Computed values

Task: estimate the PBE result for TaNbC2 (R-3m, rhombohedral) (-3% biaxial strain in the (0001) plane).
Answer: strain component in the direction normal to (0001) 2.160 %

Task: estimate the PET-OMat-S (machine-learned potential) result for L21 CrCo2Al (+0.8% biaxial strain in the (001) plane).
Answer: volume 11.7 Å³/atom

Task: estimate the PBEsol result for TiZr2O6 (P-3m1).
Answer: volume 10.2 Å³/atom

Task: estimate the r2SCAN result for CsRb2Ni3F9 (R-3m).
Answer: net magnetic moment μ 0.13 Bohr magnetons per atom

Q: What does PBE give for InB7N8 (Amm2) (at 4 GPa)?
A: The calculated band-gap energy is 1.02 eV.

Task: estimate the revPBE result for half-Heusler YNiBi (F-43m) (+3% biaxial strain in the (001) plane, other dimensions held).
Answer: lowest q = 0 optical phonon frequency ν_opt (minus sign if imaginary) 128.9 cm^-1

Task: estimate the PBE result for GeSi6C7 (R3m).
Answer: directionally averaged hole effective mass (harmonic mean) 0.611 m₀

Q: What does PBEsol give for Bi2FeAlO6 (R3, rhombohedral)?
A: The bulk modulus B is 126 GPa.

Q: What does PET-MAD-S 1.6 (machine-learned potential) give for a two-dimensional crystal of Sc2Te3?
A: The average in-plane Young's modulus of the sheet is 71.21 N/m.

Task: estimate the SCAN result for 2H beta-GaSe (+3.38% shear strain between [1-100] and [0001]).
Answer: directionally averaged hole effective mass (harmonic mean) 0.261 m₀
Experimentally, unstrained GaSe (hexagonal, P63/mmc) has a hole mass of 0.2 m_e (along c).

Q: What does MACE-MPA-0+D3(BJ) (machine-learned potential) give for HfZrO4 (P-4m2, tetragonal)?
A: The volume is 11.3 Å³/atom.

Task: estimate the rev-vdW-DF2 result for BiMnO3 (P4mm, tetragonal).
Answer: volume 12.2 Å³/atom